DFT results

Task: estimate the HSE06 result for complex of Mn_Mo and a nearby H adatom in unsupported monolayer 2H-MoSe2 (remark: the same atoms are lower as another defect; such sites, shapes and spins missed their lab check).
Answer: H height above the top atomic layer in charge state -2 1.18 Å and Q_B(H) at q = -2 -0.10 e

Q: What does transition-state theory with Eckart tunneling on PBE0-D3(BJ)//ωB97X-D3(BJ) give for the gas-phase protolysis Rh(Me-amd)(CO)2 + CH3SH → Rh(CH3S)(CO)2 + HMe-amd (HMe-amd: N,N'-dimethylacetamidine, Me-amd: N,N'-dimethylacetamidinate) (remark: the same calculation in ωB97M-V missed its lab check on rates)?
A: The log10 k at 100 °C (high-pressure limit, k in cm³ molecule⁻¹ s⁻¹) is -17.3, the log10 k at 200 °C (high-pressure limit, k in cm³ molecule⁻¹ s⁻¹) is -16.8, the log10 k at 300 °C (high-pressure limit, k in cm³ molecule⁻¹ s⁻¹) is -16.4 and the log10 k at 400 °C (high-pressure limit, k in cm³ molecule⁻¹ s⁻¹) is -16.1.